Computed values

Q: What does rev-vdW-DF2//PBE0-D3(BJ) give for the gas-phase reaction Al(CH3CH2CH2CH2)(CH3)2 → Al(CH3) + CH3CH2CH2CH2CH3 (remark: not checked against measurements)?
A: The heat of reaction, ΔH, at 298 K is 128.3 kJ mol⁻¹.

Task: estimate the ωB97M-V//ωB97X-D3(BJ) result for the gas-phase ligand exchange CuCl + SiH3N(CH3)2 → Cu(N(CH3)2) + SiH3Cl (remark: not checked against measurements).
Answer: reaction enthalpy ΔH_r (298 K) 112.4 kJ mol⁻¹, Gibbs free energy of reaction at 100 °C and 1 bar 111.1 kJ mol⁻¹, Gibbs free energy of reaction at 200 °C and 1 bar 110.6 kJ mol⁻¹, Gibbs free energy of reaction at 300 °C and 1 bar 110.1 kJ mol⁻¹ and Gibbs free energy of reaction at 400 °C and 1 bar 109.7 kJ mol⁻¹

Task: estimate the PBE0-D3(BJ)//ωB97X-D3(BJ) result for the gas-phase reaction Hf(CH3)2Cp2 + cyclo[NHSiH2NHSiH2] → Hf(cyclo[NSiH2NHSiH2])(CH3)Cp2 + CH4 (second reactant: a molecular model of a silazane ring of two Si; surface modeled: silicon nitride) (remark: not checked against measurements; a structure keeps a stray imaginary mode).
Answer: reaction enthalpy ΔH_r (298 K) -139.4 kJ mol⁻¹

Task: estimate the r²SCAN-D4//PBE0-D3(BJ) result for the gas-phase reaction BCl2(StBu) → BCl2(SH) + Me2C=CH2 (remark: not checked against measurements).
Answer: ΔrH(298 K) 77.5 kJ mol⁻¹

Q: What does r²SCAN+rVV10//PBE0-D3(BJ) give for the gas-phase reaction AlH2(CH3) → AlH + CH4 (remark: not checked against measurements)?
A: The heat of reaction, ΔH, at 298 K is 130.7 kJ mol⁻¹.

Task: estimate the r²SCAN-D4//PBE0-D3(BJ) result for the gas-phase reaction RhI3 + NH3 → RhI2(NH2) + HI (remark: not checked against measurements; a ground state's spin is unsure).
Answer: ΔrH(298 K) 74.8 kJ mol⁻¹

Q: What does CCSD(T)//ωB97X-D3(BJ) give for the homogeneous gas reaction SnCl2 + H → SnCl + HCl (abstraction by H)?
A: The reaction enthalpy ΔH_r (298 K) is -33.9 kJ mol⁻¹.

Q: What does r²SCAN-D4//ωB97X-D3(BJ) give for the addition reaction MoOCl4 + HCl → Mo(OH)Cl5 in the gas phase (remark: not checked against measurements)?
A: The reaction enthalpy ΔH_r (298 K) is 57.0 kJ mol⁻¹.

Q: What does ωB97M(2)//PBE0-D3(BJ) give for the gas-phase reaction Mo(CH2CHCH2)Cp(CO)2 → Mo(CH2CHCH2)Cp(CO) + CO (remark: the same calculation in ωB97M-V missed its lab check; a ground state's spin is unsure)?
A: The heat of reaction, ΔH, at 298 K is 204.3 kJ mol⁻¹.

Q: What does ωB97M-V//PBE0-D3(BJ) give for the gas-phase reaction Sn(OtBu)4 + H2O → Sn(OH)(OtBu)3 + tBuOH (remark: not checked against measurements)?
A: The ΔrH(298 K) is 12.5 kJ mol⁻¹, the reaction Gibbs free energy at 298 K and 1 bar is -4 kJ mol⁻¹, the reaction Gibbs free energy at 500 K and 1 bar is -18 kJ mol⁻¹ and the reaction Gibbs free energy at 700 K and 1 bar is -33 kJ mol⁻¹.

Task: estimate the ωB97M-V//PBE0-D3(BJ) result for the gas-phase reaction Al(CH3CH(CH2)CH3)2F → Al(CH3CH(CH2)CH3)(CH3CHCH2)F + CH3 (remark: not checked against measurements).
Answer: heat of reaction, ΔH, at 298 K 328.3 kJ mol⁻¹

Task: estimate the RPBE//PBE0-D3(BJ) result for the gas-phase reaction C6H6 → cyclo[CCCHCHCHCH] + H2 (remark: not checked against measurements).
Answer: heat of reaction, ΔH, at 298 K 359.2 kJ mol⁻¹

Q: What does ωB97M-V//PBE0-D3(BJ) give for the gas-phase reaction V(NiPr2)4 → VH(NiPr2)3 + iPrN=CMe2 (remark: not checked against measurements)?
A: The ΔrH(298 K) is 96.1 kJ mol⁻¹, the reaction Gibbs free energy at 298 K and 1 bar is 23 kJ mol⁻¹, the reaction Gibbs free energy at 500 K and 1 bar is -25 kJ mol⁻¹ and the reaction Gibbs free energy at 700 K and 1 bar is -73 kJ mol⁻¹.

Task: estimate the optB88-vdW//PBE0-D3(BJ) result for the gas-phase reaction Sc(acac)3 → Sc(acac)2(CH3) + CH3C(O)CHCO (acac: acetylacetonate) (remark: not checked against measurements).
Answer: heat of reaction, ΔH, at 298 K 339.0 kJ mol⁻¹

Task: estimate the CCSD(T)//PBE0-D3(BJ) result for the gas-phase reaction Al(N(CH3)2)2(acac) → Al(N(CH3)2)2 + acac (acac: acetylacetonate) (remark: not checked against measurements).
Answer: heat of reaction, ΔH, at 298 K 558.8 kJ mol⁻¹

Q: What does CCSD(T)//ωB97X-D3(BJ) give for the gas-phase ligand exchange WCl5 + AlH3 → WHCl4 + AlH2Cl (remark: not checked against measurements; strong spin-orbit coupling is left out)?
A: The reaction enthalpy ΔH_r (298 K) is -80.6 kJ mol⁻¹.

Q: What does r²SCAN-D4//PBE0-D3(BJ) give for the gas-phase reaction Sn(NiPr2)4 → Sn(NHiPr)(NiPr2)3 + propene (remark: not checked against measurements)?
A: The ΔrH(298 K) is 24.0 kJ mol⁻¹.

Task: estimate the PBE0-D3(BJ)//ωB97X-D3(BJ) result for the gas-phase formation of Ti(CH3O)Br3 and HBr from TiBr4 and CH3OH by protonolysis (remark: the same calculation in ωB97M-V missed its lab check on transition metals' reaction enthalpies).
Answer: reaction enthalpy ΔH_r (298 K) -15.7 kJ mol⁻¹

Task: estimate the PBE0-D3(BJ) result for the gas-phase reaction BH2(NEtMe) → BH2(NHMe) + C2H4 (remark: not checked against measurements).
Answer: ΔrH(298 K) 93.9 kJ mol⁻¹ and molar reaction entropy Δ_rS_m at 298 K and 1 bar 156 J/(mol K)

Task: estimate the CCSD(T)//PBE0-D3(BJ) result for the gas-phase reaction SiH2Br2 → SiBr2 + H2.
Answer: ΔrH(298 K) 143.0 kJ mol⁻¹

Task: estimate the r²SCAN-D4//PBE0-D3(BJ) result for the gas-phase reaction HfCp(NMe2)3 + H2O → HfCp(NMe2)2(OH) + HNMe2 (remark: not checked against measurements).
Answer: ΔrH(298 K) -61.0 kJ mol⁻¹

Task: estimate the ωB97M-V//PBE0-D3(BJ) result for the gas-phase reaction NHCHCHNH → NHCHCN + H2 (remark: not checked against measurements).
Answer: heat of reaction, ΔH, at 298 K 76.0 kJ mol⁻¹

Q: What does CCSD(T)//PBE0-D3(BJ) give for the gas-phase reaction Se(OiPr)2 + H2O → Se(OH)(OiPr) + iPrOH (remark: not checked against measurements)?
A: The ΔrH(298 K) is 21.8 kJ mol⁻¹.

Q: What does CCSD(T)//PBE0-D3(BJ) give for the gas-phase reaction AsH2(NHtBu) → AsH + tBuNH2 (remark: not checked against measurements)?
A: The ΔrH(298 K) is 115.6 kJ mol⁻¹.

Task: estimate the r²SCAN-D4//PBE0-D3(BJ) result for the gas-phase reaction AlCl2(NEt2) → AlHCl2 + EtN=CHMe (remark: not checked against measurements).
Answer: ΔrH(298 K) 163.4 kJ mol⁻¹

Task: estimate the PBE0-D3(BJ)//ωB97X-D3(BJ) result for the gas-phase reaction Mo(MeCp)(CO)(NO) + B(OH)(OSiH3)2 → MoH(OB(OSiH3)2)(MeCp)(CO)(NO) (second reactant: a molecular model of boron's hydroxyl; surface modeled: silica) (remark: not checked against measurements).
Answer: reaction enthalpy ΔH_r (298 K) -107.8 kJ mol⁻¹

Task: estimate the r²SCAN-D4//ωB97X-D3(BJ) result for the gas-phase reaction Si(CH3)3(OCH3) + Si(OH)(CH3)(OSiH3)2 → Si(CH3)(OSiH3)2(OSi(CH3)3) + CH3OH (second reactant: a molecular model of a silanol beside a methyl; surface modeled: a low-k organosilicate) (remark: not checked against measurements).
Answer: reaction enthalpy ΔH_r (298 K) -24.8 kJ mol⁻¹

Q: What does PBE0-D3(BJ) give for the gas-phase reaction BMe2(NHEt) → BMe2(NH2) + C2H4 (remark: not checked against measurements)?
A: The ΔrH(298 K) is 83.6 kJ mol⁻¹ and the molar reaction entropy Δ_rS_m at 298 K and 1 bar is 145 J/(mol K).

Task: estimate the PBE0-D3(BJ) result for the gas-phase reaction SiMe2(OMe)2 + HF → SiMe2F(OMe) + MeOH (remark: not checked against measurements).
Answer: ΔrH(298 K) -41.2 kJ mol⁻¹ and molar reaction entropy Δ_rS_m at 298 K and 1 bar 28 J/(mol K)

Q: What does r²SCAN-D4//PBE0-D3(BJ) give for the gas-phase reaction SiH3N(C(CH3)(NCH(CH3)2))(CH(CH3)2) → CH3CH(CH3)NC(CH3)NC(CH3)CH3 + SiH4 (remark: not checked against measurements)?
A: The heat of reaction, ΔH, at 298 K is 127.2 kJ mol⁻¹.

Q: What does PW6B95-D3(BJ)//ωB97X-D3(BJ) give for the gas-phase reaction MoO2Br2 + Si(OSiH3)3 → MoO2Br + SiBr(OSiH3)3 (second reactant: a molecular model of an E′ centre, which is a threefold Si with an unpaired electron; surface modeled: silica) (remark: not checked against measurements; the pair has a much lower bound form, so the molecule may stay on the site instead)?
A: The reaction enthalpy ΔH_r (298 K) is -73.6 kJ mol⁻¹.

Task: estimate the ωB97M(2)//PBE0-D3(BJ) result for the gas-phase reaction P(iPr)3 → PH(iPr)2 + propene (remark: not checked against measurements).
Answer: ΔrH(298 K) 90.8 kJ mol⁻¹